{"compound": "cubic Mn6NiGaN2", "space_group": "Fm-3m", "method": "r2SCAN meta-GGA", "saturation magnetisation μ_0M_s [T]": 2.03, "spin polarization at the Fermi level [%]": -28}
{"compound": "tetragonal Sr2Ni4GeAs3", "space_group": "P-4m2", "method": "r2SCAN meta-GGA", "wavelength of the reflectance dip [nm]": 440, "reflectance at the dip [%]": 24}
{"compound": "triclinic C12H14CdN4O6", "space_group": "P-1", "method": "r²SCAN+rVV10", "average volume per atom [A^3/atom]": 9.5}
{"compound": "CuZnTi(PO4)3", "space_group": "R3c", "method": "r²SCAN shifted to the HSE06 gap", "calculated energy difference ΔE (absorption onset minus band gap) [eV]": 0.12, "photon energy hν at the 10 per micron onset of direct absorption [eV]": 2.51, "absorption coefficient at 589 nm from direct transitions [per μm]": 0.00, "η_max of an ideal 0.5 μm thick solar cell (direct transitions only) [%]": 12.6}
{"compound": "hexagonal YRh2Sn", "space_group": "P6_3/mmc", "method": "r2SCAN meta-GGA", "calculated band gap including spin-orbit coupling [eV]": 0.00}
{"compound": "hexagonal MgNiAl9", "space_group": "P6_3/mmc", "method": "r2SCAN meta-GGA", "ρλ along the worst axis [×10⁻¹⁶ Ω m²]": 15.6}
{"compound": "tetragonal ZnAl2S4", "space_group": "P-42m", "method": "r2SCAN meta-GGA", "K [GPa]": 59.0}
{"compound": "La4CoC", "space_group": "P2/m", "method": "r²SCAN+rVV10", "mean atoms-in-molecules (AIM) basin volume for La [Å^3]": 33.1, "mean atoms-in-molecules (AIM) basin volume for Co [Å^3]": 23.7, "mean atoms-in-molecules (AIM) basin volume for C [Å^3]": 17.8}
{"compound": "tetragonal Fe2NiPt3", "space_group": "P4/mmm", "method": "r2SCAN meta-GGA", "magnetic moment [μB per atom]": 1.39}
{"compound": "orthorhombic Y4PdSn8", "space_group": "Pmm2", "method": "r2SCAN meta-GGA", "imaginary part of the interband dielectric function at 3 eV": 15, "imaginary part of the interband dielectric function at 5 eV": 7.6}
{"compound": "hexagonal CoNi6Pt", "space_group": "P-6m2", "method": "r2SCAN meta-GGA", "shortest Ni–Ni bond length [Å]": 2.45, "dNN(Co–Ni) [Å]": 2.51, "dNN(Ni–Pt) [Å]": 2.52}
{"compound": "triclinic C7H13O8N", "space_group": "P1", "method": "r²SCAN+rVV10", "ΔE(VB1–VB2) [eV]": 0.08}